DFT results

Formula  Space group  Case  measured  Theory  Result
Li4MoO5  P-1, No. 2  -  -  r2SCAN  crystallographic density Dx 3.85 g cm⁻³; E_hull (compound itself excluded from the hull) 11 meV per atom; E_coh 4.90 eV/atom
ZrTi2C  C2/m, No. 12  -  -  r2SCAN  crystallographic density Dx 5.32 g cm⁻³; E_hull (compound itself excluded from the hull) 31 meV per atom; E_coh 6.20 eV/atom; D(EF) 0.60 per eV per atom
MgSc3GeN5  Pm, No. 6  -  -  r2SCAN  crystallographic density Dx 4.37 g cm⁻³; E_hull (compound itself excluded from the hull) 64 meV per atom; E_coh 5.70 eV/atom; D(EF) 0.04 per eV per atom
Sr2Zn2SnN4  R-3m, No. 166  -  -  r2SCAN  crystallographic density Dx 6.40 g cm⁻³; E_hull (compound itself excluded from the hull) 49 meV per atom; E_coh 3.63 eV/atom
SrCrTiO6  P-1  -  -  r2SCAN  crystallographic density Dx 3.95 g cm⁻³; E_hull (compound itself excluded from the hull) 44 meV per atom; E_coh 5.77 eV/atom
Au2P2S6  C2/c, No. 15  -  -  LAK  crystallographic density Dx 3.62 g cm⁻³
zinc orthotellurate  Pna2_1, No. 33  -  -  r2SCAN  crystallographic density Dx 6.23 g cm⁻³; E_coh 3.83 eV/atom
InSnGeN3  Pna21  no spin  -  r2SCAN+rVV10  crystallographic density Dx 5.90 g cm⁻³; E_coh 4.17 eV/atom
chromium dinitride  P-6m2, No. 187  -  -  r2SCAN  crystallographic density Dx 5.69 g cm⁻³; E_hull (compound itself excluded from the hull) 259 meV per atom; E_coh 4.67 eV/atom
erbium manganite  R3, No. 146  -  ErMnO3 (hexagonal, P63cm): density = 7.2 g/cm³ (pycnometry)  r2SCAN+U  crystallographic density Dx 7.80 g cm⁻³
B9C3F15  R-3, No. 148  -  -  rev-vdW-DF2  crystallographic density Dx 2.01 g cm⁻³; E_hull (compound itself excluded from the hull) 44 meV per atom
CaAgCuCl4  P4_2/mnm, No. 136  -  -  r2SCAN  crystallographic density Dx 3.51 g cm⁻³; E_hull (compound itself excluded from the hull) 37 meV per atom; E_coh 3.50 eV/atom
InSiPS2  P3m1, No. 156  -  -  r2SCAN+rVV10  crystallographic density Dx 3.67 g cm⁻³; E_hull (compound itself excluded from the hull) 78 meV per atom; E_coh 3.95 eV/atom
FeCoGe2  R3m, No. 160  -  -  r2SCAN  crystallographic density Dx 7.07 g cm⁻³; E_hull (compound itself excluded from the hull) 94 meV per atom; E_coh 4.31 eV/atom; D(EF) 0.28 per eV per atom
YPdPt6Al4  I4/mmm  -  -  r2SCAN  crystallographic density Dx 13.28 g cm⁻³; E_hull (compound itself excluded from the hull) 48 meV per atom; E_coh 5.80 eV/atom; D(EF) 0.30 per eV per atom
SnRu2Se4  P2_1/c, No. 14  -  -  r2SCAN+rVV10  crystallographic density Dx 7.57 g cm⁻³; E_hull (compound itself excluded from the hull) 67 meV per atom; E_coh 4.39 eV/atom
CoAl2  P-62m, No. 189  treated as non-magnetic  -  r2SCAN  crystallographic density Dx 4.90 g cm⁻³; E_coh 4.30 eV/atom; D(EF) 0.312 per eV per atom
LaSbTe3  P2_1/m, No. 11  -  -  r2SCAN+rVV10  crystallographic density Dx 5.96 g cm⁻³; E_hull (compound itself excluded from the hull) 150 meV per atom; E_coh 3.79 eV/atom
FrDy2AlO5  P2, No. 3  -  -  r2SCAN  crystallographic density Dx 7.63 g cm⁻³; E_hull (compound itself excluded from the hull) 79 meV per atom
BFO  Cc, No. 9  -  BiFeO3 (R3c): density = 8.38 g/cm³ (bulk)  r2SCAN  crystallographic density Dx 7.09 g cm⁻³; E_coh 4.48 eV/atom
FeIn4Si5  P3m1, No. 156  -  -  r2SCAN  crystallographic density Dx 5.20 g cm⁻³; E_coh 3.79 eV/atom; D(EF) 0.22 per eV per atom
Cu2CrNb2S6  P-3m1, No. 164  -  -  r2SCAN+rVV10  crystallographic density Dx 4.90 g cm⁻³; E_hull (compound itself excluded from the hull) 96 meV per atom; E_coh 4.93 eV/atom; D(EF) 0.37 per eV per atom
CaRu2O5  Pnma  no spin  -  r2SCAN  crystallographic density Dx 6.01 g cm⁻³; E_coh 5.30 eV/atom; D(EF) 0.265 per eV per atom
CsAu3Sn  Pm-3m, No. 221  -  -  r2SCAN+rVV10  crystallographic density Dx 9.41 g cm⁻³; E_hull (compound itself excluded from the hull) 168 meV per atom; E_coh 3.25 eV/atom; D(EF) 0.14 per eV per atom